Computed values

| crystal | space group | case | functional | remark | result |
|---|---|---|---|---|---|
| rutile TiO2 | P42/mnm | F on O's site next to F on O's site, charge 0, spin 1, about C2 symmetry, nucleus: Ti with 6 O at 1.87 to 2.03 Å, 2.87 Å from the atom with the most spin, mean of 2 alike | HSE06 | - | net spin on the atom (in its Voronoi cell) 0.071 electrons; net s spin on the atom (in its PAW sphere) 0.001 electrons; net d spin on the atom (in its PAW sphere) 0.071 electrons |
| ordered Ga0.125Al0.875N | Cm | Au_Al, chemically ordered alloy, 2a site, 4 N neighbors, mean bond length 1.90 Å | r2SCAN | - | distance from the Au atom to its nearest neighbour, N (charge -1) 2.17 Å; displacement of the Au atom from the lattice site (charge -1) 0.05 Å; distance from the Au atom to its nearest neighbour, N (charge -2) 2.21 Å; displacement of the Au atom from the lattice site (charge -2) 0.24 Å |
| zircon-type ZrSiO4 | - | V_Si, total magnetization (μB): 1 for q = -1, 0 for q = -2, metastable minimum for q = -2 | DD-r2SCAN | one charge is never the lowest (negative U); one vibration describes it poorly; such barriers missed their lab check, and real ones can be far lower | classical capture barrier from the configuration-coordinate curves (electron capture at charge -1) 0.72 eV; Marcus capture barrier (electron capture at charge -1) 0.15 eV; Marcus capture barrier (hole capture at charge -2) 0.71 eV |
| RhCl(PF3)2* → RhCl(PF3)* + PF3* on Rh(111) precovered with 12.7 H atoms/nm² | - | supercell area of 1.57 nm² | r2SCAN+rVV10//rev-vdW-DF2 | the same calculation in rev-vdW-DF2 missed its lab check on clean surfaces' barriers; the barrier may be too high, as the path starts above the reactants' lowest state; the slab's lower magnetic state isn't used | activation barrier from the adsorbed reactant 0.55 eV; energy of the transition state relative to the gas-phase reactant -2.75 eV; energy of the transition state less that on the clean surface, both relative to the gas 0.92 eV |
| atomic O adsorbed on Ir(111) precovered with 7.8 Cl per nm² | - | 1.03 nm² cell | r2SCAN+rVV10//rev-vdW-DF2 | the same calculation in rev-vdW-DF2 missed its lab check on clean surfaces; the layer rearranges into a higher form than its reference, and a lower one may exist; the search may have missed a lower arrangement of the layer | formation energy (against H2O(g) and H2(g)) 1.33 eV; change in adsorption energy from the clean surface (positive if weaker) 0.91 eV |
| ligand stripping of Al(CH3CH(CH2)CH3)2* to the mono-ligated Al(CH3CH(CH2)CH3)* with CH3CH(CH2)CH3* left adsorbed on Al-terminated Ni2Al3(10-11) | - | - | r2SCAN+rVV10//rev-vdW-DF2 | the same calculation in rev-vdW-DF2 missed its lab check; the saddle has no imaginary mode on a rigid slab | activation barrier from the adsorbed reactant 0.15 eV |
| reaction Rh(CH2CHCH2)(CO)2* → Rh(CH2CHCH2)(CO)* + CO* on the Al/Rh termination of RhAl(110) precovered by C2H5 at 4.0 per nm² | - | supercell area of 1.01 nm² | rev-vdW-DF2 | this method missed its lab check on clean surfaces' barriers | energy of the transition state relative to the gas-phase reactant -2.15 eV; energy of the transition state less that on the clean surface, both relative to the gas 0.53 eV |
| hydroxylated HfO2 (monoclinic) (-111), 2.3 terminal + 2.3 bridging OH/nm^2 | - | reaction O-H* + O-Ga(OH)2* → (O)2Ga(OH)* + H2O (condensation; following O-H* + GaMe3 → O-GaMe2* + CH4 and then O-GaMe2* + H2O → O-GaMe(OH)* + CH4 and then O-GaMe(OH)* + H2O → O-Ga(OH)2* + CH4; the grafted Ga is bonded to one O and one OH of the surface), 1.31 nm² supercell | HSE06-D3(BJ)//r2SCAN+rVV10 | not checked against measurements | reaction energy (to the separated products) 2.12 eV; reaction energy (to the adsorbed products, before desorption) 1.07 eV; desorption energy of the gaseous product 1.05 eV |
| amorphous In-Ga-Zn-O (In:Ga:Zn = 3:1:1) | - | Zn atom (neighbours O at 1.96, 2.00, 2.18 and 2.29 Å; H at 1.57 Å; nearest metal Ga at 2.94 Å; 1.57 Å from the defect) at interstitial H (charge -1; as H on metal; nearest metals Zn at 1.6 Å, In at 2.0 Å, In at 2.7 Å, Ga at 3.1 Å and In at 3.4 Å) | LAK on r2SCAN geometries | such values missed their lab check; a learned potential made the glass; usually not the lowest form at this charge; the sign means little, as η is near 1 | quadrupole coupling C_Q of ⁶⁷Zn -21.7 MHz; field-gradient asymmetry η 0.95 |
| CdTe (space group F-43m) doped with 2.3×10²⁰ cm⁻³ Li occupying 1.56% of the Cd sublattice | - | periodically arranged neutral impurities, cell dimensions from r2SCAN+rVV10 for the undoped crystal, no spin-orbit interaction | TASK on r2SCAN geometries | not checked against measurements | Fermi level below the valence band edge (undoped host with as many holes in rigid bands) 0.081 eV; density of states at the Fermi level (undoped host with as many holes in rigid bands) 4.3e+21 per eV per cm³ |
| otherwise H-terminated Si(110) | - | gain peak (mostly the symmetric Ge-H stretch of GeH3 bonded to Ge) in the infrared difference spectrum (after less before, reacting groups only, field normal to the surface, 20 cm-1 line width) of the step Ge2H6(g) → GeH3* + GeH3* (at two bonded surface atoms (bare Ge and bare Ge)), 1.3 nm² surface cell | r2SCAN+rVV10 | not checked against measurements; the product may have lower forms | infrared intensity gained (per cell, as that of one line of the same height) 69 km/mol |
| gas-phase dissociation RhCp(CO)(thf)⁺ → RhCp(CO) + THF⁺ | - | thf: tetrahydrofuran | ωB97M-V//ωB97X-D3(BJ) | not checked against measurements; a ground state's spin is unsure | dissociation energy at 0 K 4.27 eV |
| initially bare GaAs(110), after adsorbing 4.4 Br per nm² | - | removal of one surface atom as GaBr3(g), 1.35 nm² cell | r2SCAN+rVV10 | not checked against measurements; a rebuilt layer, which a real surface needn't reach; an upper bound | removal energy (at the easiest site found, with any ligands taken from the surface) 3.38 eV |
| gaseous AsMe2(NiPr2) | - | name: (diisopropylamino)dimethylarsine | ωB97X-D3(BJ) | - | zero-point energy 7.376 eV |
| one tungsten adatom on a 1×1 commensurate silver overlayer two atomic layers thick on Ru(0001) | - | - | RPBE | not checked against measurements; the adatom is only metastable, as it can enter the surface; the search for paths was incomplete; a lower route may have been missed; a lower site may have been missed; the adatom is metastable, as it's lower once it enters or rearranges the surface; it may sink or react before it hops; the adatom is partly embedded, or the surface buckles under it; the added element's arrangement is assumed | hopping diffusion barrier in the easiest direction 0.139 eV |
| vapor-phase ligand metathesis of W(CH3)3F3 with Al(CH3)3 giving W(CH3)4F2 and Al(CH3)2F | - | - | PBE0-D3(BJ)//ωB97X-D3(BJ) | not checked against measurements | transition-state enthalpy at 298 K (relative to the separated reactants, singlet path, step 1 of 2) -43.0 kJ/mol |
| monoclinic gallia | - | S_O, O site of threefold coordination bonded to two octahedrally coordinated Ga, +2 charge state, S displaced off the lattice site | r2SCAN | - | distance from S to O (the nearest O among the neighbors of S and of its starting site) 1.68 Å; stretching force constant between S and O (the nearest O among the neighbors of S and of its starting site) 17.8 eV/Å²; distance from S to Ga (the nearest Ga among the neighbors of S and of its starting site) 2.25 Å; stretching force constant between S and Ga (the nearest Ga among the neighbors of S and of its starting site) 9.3 eV/Å²; distance from S to Ga (the 2nd nearest Ga among the neighbors of S and of its starting site) 2.36 Å; stretching force constant between S and Ga (the 2nd nearest Ga among the neighbors of S and of its starting site) 5.9 eV/Å² |
| hafnon (hafnium orthosilicate) | - | Si_Hf-V_Hf complex, charge 0, spin 1, about C1 symmetry, nucleus: Hf with 8 O at 1.98 to 2.38 Å, 3.98 Å from the atom with the most spin | DD-PBE0 on HSE06 geometries | the isotropic part lacks core polarization | isotropic ¹⁷⁷Hf hyperfine coupling a -5.78 MHz; axial ¹⁷⁷Hf hyperfine coupling b (A∥ = a + 2b) -0.23 MHz |
| α-quartz silicon dioxide | - | Zr_Si-Zr_Si complex, total magnetization (μB): 0 for q = 0, 1 for q = -1, metastable minimum for q = 0 | HISS | the same atoms are lower as another defect; the pair isn't bound at some charges; the carrier changes its orbital on the way; such barriers missed their lab check, and real ones can be far lower | classical capture barrier from the configuration-coordinate curves (electron capture at charge 0) 0.09 eV; Marcus capture barrier (electron capture at charge 0) 0.05 eV |
| ruthenium aluminide (RuAl) | Pm-3m | step kink (step edge ∥ [1-11]) on the (110) surface, unreconstructed (6 5 -2) vicinal slab, 8.6 Å between kinks, 8.0 Å terraces, kink with a surplus of 0.5 Al atoms relative to the crystal and its terraces, 8-fold coordinated Al (neighbours within 3.09 Å) | PBEsol | - | outward displacement from the bulk site (normal to the vicinal surface) -0.09 Å; mean change in its bond lengths from the bulk -1.5 % |
| the sublimation In2(C4H11OSi)2(CH2SiMe3)4(s) → In2(C4H11OSi)2(CH2SiMe3)4(g) (C4H11OSi has SMILES C[Si](C)(C)C[O-], CH2SiMe3 has SMILES C[Si](C)(C)[CH2-]) | - | molecular crystal, space group P-1, 2 formula units per primitive cell, hypothetical packing copied from the Ga analogue | rev-vdW-DF2 | this method missed its lab check on differences between like compounds | change in zero-point energy on sublimation -4.9 kJ/mol |
| reaction Ti(C6H6)2* → Ti(cyclo[CCHCHCHCHCH])(C6H6)* + H* on Si-terminated C54-TiSi2(111) precovered with 1.7 C6H6 per nm² | - | supercell area of 1.82 nm² | harmonic transition-state theory on RPBE//rev-vdW-DF2 | the barrier may be too low, as DFT didn't follow the whole path; may be too fast, as any rise to the separated fragments isn't counted; the reactant is unbound in this method, so this means little | log10 of the forward rate constant in s⁻¹ (200 °C) 3.2; log10 of the forward rate constant in s⁻¹ (300 °C) 4.7; log10 of the forward rate constant in s⁻¹ (400 °C) 5.8 |
| outward hopping of atomic F at the Mo(111) facet | - | 1.9 F/nm², most stable site at 2.15–4.3 Å depth → most stable site at depth ≤ 2.15 Å | RPBE + harmonic transition-state theory on rescaled rev-vdW-DF2 geometries and vibrations | not checked against measurements | log10 of the rate constant in s⁻¹ (200 °C) 9.5; log10 of the rate constant in s⁻¹ (300 °C) 10.1; log10 of the rate constant in s⁻¹ (400 °C) 10.6 |
| AbA-BcB-AbA-BcB-CaC-stacked 5L MoSe2 | - | sites labeled bottom to top, uppercase for anions and lowercase for cations | r2SCAN+rVV10 | not checked against measurements | valence band maximum relative to the vacuum above (at Γ) -5.290 eV; share of the valence band maximum on layer 1 from the bottom 4 %; share of the valence band maximum on layer 2 from the bottom 20 %; share of the valence band maximum on layer 3 from the bottom 32 %; share of the valence band maximum on layer 4 from the bottom 33 %; share of the valence band maximum on layer 5 from the bottom 11 % |